diamond cubic silicon [Fd-3m, No. 227], (B_Si + Sb_Si) complex; HSE06 hybrid DFT; binding energy (positive if they attract) (B_Si(-1) + Sb_Si(+1) → B_Si–Sb_Si(0)) 0.56 eV
lithium orthoplumbate [Cmcm, No. 63], (1 1 0)-oriented surface, Li-terminated, with 2 Li beneath; r2SCAN meta-GGA; outer atoms move out from slab middle (Li) -0.08 Å
Si2(CN2)N2 [Aea2], As on Si's site, in equilibrium with the phases into which the crystal would decompose; r²SCAN with HSE06 band edges (remark: further charges may be stable); formation energy with Fermi level at valence band top (charge +1) -0.10 eV; formation energy with Fermi level at valence band top (charge 0) 2.35 eV; formation energy with Fermi level at valence band top (charge -1) 4.95 eV
zinc selenite [Pnma, No. 62], Cl_O, Wyckoff position 8d at (0.19, 0.08, 0.37); r²SCAN with HSE06 band edges; zero phonon line (hole capture at charge 0) 3.02 eV; relaxation energy (hole capture at charge 0) 1.15 eV; mean phonon energy (hole capture at charge 0) 49 meV; lower bound on the Huang Rhys factor (hole capture at charge 0) 23.3; classical barrier to nonradiative capture (hole capture at charge 0) 0.76 eV; emission peak if radiative (hole capture at charge 0) 1.87 eV
2H-tungsten diselenide, Sc_W; HSE06 hybrid DFT (remark: further charges may be stable); transition level above valence band (0/-1) 0.46 eV; transition level below conduction band (0/-1) 1.06 eV; transition level above valence band (-1/-2) 0.90 eV; transition level below conduction band (-1/-2) 0.62 eV
α-silicon nitride [P31c, No. 159], P_N, Wyckoff 6c, x = 0.0, y = 0.69, z = 0.04, in the chemical potential limit that most favors the defect; r²SCAN with HSE06 band edges; formation energy with Fermi level at valence band top (charge +4) 2.11 eV; formation energy with Fermi level at valence band top (charge +3) 1.74 eV; formation energy with Fermi level at valence band top (charge +2) 1.52 eV; formation energy with Fermi level at valence band top (charge +1) 1.94 eV; formation energy with Fermi level at valence band top (charge 0) 3.07 eV; formation energy with Fermi level at valence band top (charge -1) 8.59 eV
wurtzite gallium(III) nitride [P6_3mc, No. 186], (As_N + Sc_Ga) complex; HSE06 hybrid DFT; transition level above valence band (+2/+1) 0.04 eV; transition level below conduction band (+2/+1) 3.16 eV; transition level above valence band (+1/0) 0.50 eV; transition level below conduction band (+1/0) 2.69 eV
CaVxMn1−xO3 (x = 0.5) [Pnma, No. 62], random alloy; r²SCAN+U; mean nearest neighbour distances (V–O) 1.91 Å; mean nearest neighbour distances (Mn–O) 1.97 Å
TmPt2Si2 (thulium platinum silicide) [I4/mmm, No. 139], (0 0 1)-oriented surface, Si-terminated, with 2 Pt beneath; r2SCAN meta-GGA; work function 4.58 eV
NaCl-type ytterbium monosulfide, (1 1 1)-oriented surface, Yb-terminated, with S beneath; r2SCAN meta-GGA; work function 3.78 eV
InAl3P4 [P-43m], P vacancy; r²SCAN with HSE06 band edges; transition level above valence band (-1/-2) 2.35 eV; transition level below conduction band (-1/-2) 0.06 eV
silver hexacyanocobaltate(III) [P-31m, No. 162], (0001)-oriented surface, terminated by half a plane of Ag, with 3 N beneath, from the bulk band edges; HSE06 hybrid DFT; electron affinity 2.65 eV